tungsten nitride (W<sub>2</sub>N) (space group I4<sub>1</sub>/amd), Al randomly substituted for W, 6.2 per 100 lattice sites, or 9% of the W sites by DFT (PBEsol) → r.m.s. atomic displacement √⟨u²⟩ relative to the lattice sites 0.06 Å, largest principal strain against the perfect crystal at equal volume (in any cell, uncertain by up to 2 points) 1.0 %
WC (space group P-6m2), randomly placed Si atoms on W sites, 2.9 per 100 lattice sites, or 6% of the W sites by DFT (PBEsol) → r.m.s. atomic displacement √⟨u²⟩ relative to the lattice sites 0.03 Å, largest principal strain against the perfect crystal at equal volume (in any cell, uncertain by up to 2 points) 0.1 %
nickel silicide (NiSi<sub>2</sub>) (space group Fm-3m), Si randomly substituted for Ni, 12.1 per 100 lattice sites, or 36% of the Ni sites by DFT (PBEsol) (remark: the lattice partly rebuilt itself on relaxing; a cell changed shape, which a film might not allow) → r.m.s. atomic displacement √⟨u²⟩ relative to the lattice sites 0.49 Å, largest principal strain against the perfect crystal at equal volume (in any cell, uncertain by up to 2 points) 10.8 %
vanadium silicide (VSi<sub>2</sub>) (space group P6<sub>2</sub>22), vacancies created by randomly removing V atoms, 3.2 per 100 lattice sites, or 10% of the V sites by DFT (PBEsol) → r.m.s. atomic displacement √⟨u²⟩ relative to the lattice sites 0.05 Å, largest principal strain against the perfect crystal at equal volume (in any cell, uncertain by up to 2 points) 0.3 %
tantalum nitride (Ta<sub>2</sub>N) (space group P-3m1), Si randomly substituted for Ta, 3.0 per 100 lattice sites, or 5% of the Ta sites by DFT (PBEsol) (remark: many defects may have changed form on relaxing) → r.m.s. atomic displacement √⟨u²⟩ relative to the lattice sites 0.12 Å, largest principal strain against the perfect crystal at equal volume (in any cell, uncertain by up to 2 points) 1.4 %
Ni2Al3 (space group P-3m1), randomly placed interstitial O atoms, 12.0 per 100 lattice sites, begun on the site that a DFT search chose by DFT (PBEsol) (remark: the interstitials may not be on their most stable site; many interstitials left their starting site; not fully relaxed) → r.m.s. atomic displacement √⟨u²⟩ relative to the lattice sites 0.22 Å, largest principal strain against the perfect crystal at equal volume (in any cell, uncertain by up to 2 points) 2.7 %, average CN (interstitial–Al) 3, average CN (interstitial–Ni) 1
TiSi (space group Pnma), randomly placed Ti atoms on Si sites, 6.2 per 100 lattice sites, or 12% of the Si sites by DFT (PBEsol) → r.m.s. atomic displacement √⟨u²⟩ relative to the lattice sites 0.15 Å, largest principal strain against the perfect crystal at equal volume (in any cell, uncertain by up to 2 points) 2.9 %
Al<sub>3</sub>Zr intermetallic (space group Pm-3m), Zr randomly substituted for Al, 5.8 per 100 lattice sites, or 8% of the Al sites by DFT (PBEsol) → r.m.s. atomic displacement √⟨u²⟩ relative to the lattice sites 0.06 Å, largest principal strain against the perfect crystal at equal volume (in any cell, uncertain by up to 2 points) 0.2 %